First-principles data

Crystal	System	Theory	Isotropic ¹³C hyperfine coupling a [MHz]	Axial ¹³C hyperfine coupling b (A∥ = a + 2b) [MHz]	Net spin on the atom (in its Voronoi cell) [electrons]
cubic diamond (C)	substitutional Ni impurity, charge 0, spin 1, about C3v symmetry, nucleus: C with 3 C at 1.49 to 1.52 Å and 1 Ni at 1.76 Å, 1.76 Å from the atom with the most spin, mean of 3 alike	PBEsol on HSE06 geometries	14.1	15.4	0.249